First-principles data

When Mn₅WO₁₂ (Cmmm) is calculated with r2SCAN, the enthalpy of formation is -2.08 eV per atom.